{"compound": "PdCl2", "system": "neutral Pd-on-Cl antisite in a sheet, 36-atom cell", "method": "HISS", "remark": "doubtful", "ionization potential (IP) [eV]": 7.31}
{"compound": "MgPb2S3", "space_group": "Immm", "system": "(100) surface, 7.9 Å film", "method": "r2SCAN meta-GGA", "ionization potential (IP) [eV]": 4.84}